{"formula": "CuInSiSe4", "sg": "I-4, No. 82", "xc": "r²SCAN+rVV10", "specific heat at constant volume at 298 K [J/(g K)]": 0.310}
{"formula": "ZnAl4S7", "sg": "Pmn21, No. 31", "xc": "r²SCAN+rVV10", "specific heat at constant volume at 298 K [J/(g K)]": 0.634}
{"formula": "SrFeTeO6", "sg": "C2, No. 5", "xc": "r²SCAN+U", "specific heat at constant volume at 298 K [J/(g K)]": 0.459}
{"formula": "Ba2CuPO", "sg": "P21/m, No. 11", "xc": "r2SCAN meta-GGA", "specific heat at constant volume at 298 K [J/(g K)]": 0.305}
{"formula": "sodium cadmium phosphate (NaCdPO4)", "sg": "Pnma, No. 62", "xc": "r2SCAN meta-GGA", "specific heat at constant volume at 298 K [J/(g K)]": 0.540}
{"formula": "ZnIn2Te2Se2", "sg": "C2, No. 5", "xc": "r²SCAN+rVV10", "specific heat at constant volume at 298 K [J/(g K)]": 0.238}
{"formula": "CuC10N3H9Cl2", "sg": "C2, No. 5", "xc": "r²SCAN+rVV10", "specific heat at constant volume at 298 K [J/(g K)]": 0.827}
{"formula": "La2SF4", "sg": "R-3m, No. 166", "xc": "r2SCAN meta-GGA", "specific heat at constant volume at 298 K [J/(g K)]": 0.406}
{"formula": "gadolinium pyrosilicate (Gd2Si2O7)", "sg": "P21/c, No. 14", "xc": "r2SCAN meta-GGA", "specific heat at constant volume at 298 K [J/(g K)]": 0.390}
{"formula": "Y3VO6", "sg": "Cmc21", "xc": "r²SCAN+U", "specific heat at constant volume at 298 K [J/(g K)]": 0.481}
{"formula": "Ba2SnOF6", "sg": "Cc, No. 9", "xc": "r2SCAN meta-GGA", "specific heat at constant volume at 298 K [J/(g K)]": 0.415}
{"formula": "RhSnTe", "sg": "P21/c, No. 14", "xc": "r2SCAN meta-GGA", "specific heat at constant volume at 298 K [J/(g K)]": 0.205}
{"formula": "Ba(NH3)(BH4)2", "sg": "Pnma, No. 62", "xc": "r2SCAN meta-GGA", "specific heat at constant volume at 298 K [J/(g K)]": 0.887}
{"formula": "Pt2SeS", "sg": "P-4m2", "xc": "r2SCAN meta-GGA", "specific heat at constant volume at 298 K [J/(g K)]": 0.180}
{"formula": "BaCu(CO3)F2", "sg": "Pbcm, No. 57", "xc": "r2SCAN meta-GGA", "specific heat at constant volume at 298 K [J/(g K)]": 0.487}
{"formula": "MnFeTi(PO4)3", "sg": "R3c, No. 161", "xc": "r²SCAN+U", "specific heat at constant volume at 298 K [J/(g K)]": 0.665}
{"formula": "Cs3ZnCl5", "sg": "I4/mcm, No. 140", "xc": "r²SCAN+rVV10", "specific heat at constant volume at 298 K [J/(g K)]": 0.338}
{"formula": "BaMn2(P2O7)2", "sg": "P-1, No. 2", "xc": "r²SCAN+U", "specific heat at constant volume at 298 K [J/(g K)]": 0.568}
{"formula": "PbGa2O4", "sg": "Ama2, No. 40", "xc": "r2SCAN meta-GGA", "specific heat at constant volume at 298 K [J/(g K)]": 0.331}
{"formula": "beta-indium iodate", "xc": "r²SCAN+rVV10", "specific heat at constant volume at 298 K [J/(g K)]": 0.389}
{"formula": "Ag3Sn2Ge3P6", "sg": "I-43m, No. 217", "xc": "r2SCAN meta-GGA", "specific heat at constant volume at 298 K [J/(g K)]": 0.328}
{"formula": "BaAlSi5O2N7", "sg": "P1", "xc": "r2SCAN meta-GGA", "specific heat at constant volume at 298 K [J/(g K)]": 0.536}
{"formula": "SrNi2Fe(PO4)3", "sg": "Imma, No. 74", "xc": "r²SCAN+U", "specific heat at constant volume at 298 K [J/(g K)]": 0.580}
{"formula": "RbAg2FeV2O8", "sg": "P-3, No. 147", "xc": "r²SCAN+U", "specific heat at constant volume at 298 K [J/(g K)]": 0.469}
{"formula": "Zn3BeO4", "sg": "I-42m, No. 121", "xc": "r2SCAN meta-GGA", "specific heat at constant volume at 298 K [J/(g K)]": 0.542}
{"formula": "FeAlF6", "sg": "R-3", "xc": "r²SCAN+U", "specific heat at constant volume at 298 K [J/(g K)]": 0.794}
{"formula": "rock-salt calcium oxide", "xc": "r2SCAN meta-GGA", "specific heat at constant volume at 298 K [J/(g K)]": 0.746}
{"formula": "chromium(II) hydrazinium sulfate (Cr(N2H5)2(SO4)2)", "sg": "P-1, No. 2", "xc": "r²SCAN+rVV10", "specific heat at constant volume at 298 K [J/(g K)]": 0.895}
{"formula": "AgCuGa2O4", "sg": "P-6m2", "xc": "r2SCAN meta-GGA", "specific heat at constant volume at 298 K [J/(g K)]": 0.415}
{"formula": "CdIn4I6", "sg": "P4/mnc, No. 128", "xc": "r²SCAN+rVV10", "specific heat at constant volume at 298 K [J/(g K)]": 0.204}
{"formula": "Ba2BiFeS5", "sg": "Pnma", "xc": "r²SCAN+rVV10", "specific heat at constant volume at 298 K [J/(g K)]": 0.299}
{"formula": "K3InP2", "sg": "Ibam, No. 72", "xc": "r²SCAN+rVV10", "specific heat at constant volume at 298 K [J/(g K)]": 0.485}